Simulation summary

compound & symmetry & functional & result \\
\hline
C2H10Ce2F10N2 & C2/c & r²SCAN+rVV10 & single-crystal elastic constant C11 72.8 GPa; single-crystal elastic constant C12 47.5 GPa; single-crystal elastic constant C13 29.8 GPa; single-crystal elastic constant C22 97.8 GPa; single-crystal elastic constant C23 46.2 GPa; single-crystal elastic constant C33 142 GPa \\
Ti2Mn2RhIrSi2 & P-4m2 & r²SCAN & single-crystal elastic constant C11 426 GPa; single-crystal elastic constant C12 169 GPa; single-crystal elastic constant C13 151 GPa; single-crystal elastic constant C33 445 GPa; single-crystal elastic constant C44 128 GPa; single-crystal elastic constant C66 147 GPa \\
orthorhombic FeCoAlB$_{2}$ & Amm2, no. 38 & r²SCAN & single-crystal elastic constant C44 139 GPa; single-crystal elastic constant C55 143 GPa; single-crystal elastic constant C66 173 GPa \\
monoclinic SrIn$_{2}$(P$_{2}$O$_{7}$)$_{2}$ & C2/c, no. 15 & r²SCAN & single-crystal elastic constant C44 54.9 GPa; single-crystal elastic constant C55 31.8 GPa; single-crystal elastic constant C66 43.9 GPa; single-crystal elastic constant C15 3.8 GPa; single-crystal elastic constant C25 7.4 GPa; single-crystal elastic constant C35 -2.7 GPa \\
monoclinic C$_{2}$H$_{12}$ClNNa$_{2}$O$_{8}$P$_{2}$ & P2$_{1}$/m, no. 11 & r²SCAN+rVV10 & single-crystal elastic constant C46 -1.4 GPa \\
antifluorite K2Se & Fm-3m & r²SCAN+rVV10 & single-crystal elastic constant C11 31.1 GPa; single-crystal elastic constant C12 12.3 GPa; single-crystal elastic constant C44 8.2 GPa \\
monoclinic Ca$_{2}$NbMoO$_{6}$ & C2/m, no. 12 & r²SCAN+U & single-crystal elastic constant C46 -19.3 GPa \\
tetragonal Ta$_{2}$NbSi$_{2}$ & P4/mbm, no. 127 & r²SCAN & single-crystal elastic constant C11 388 GPa; single-crystal elastic constant C12 136 GPa; single-crystal elastic constant C13 147 GPa; single-crystal elastic constant C33 322 GPa; single-crystal elastic constant C44 147 GPa; single-crystal elastic constant C66 125 GPa \\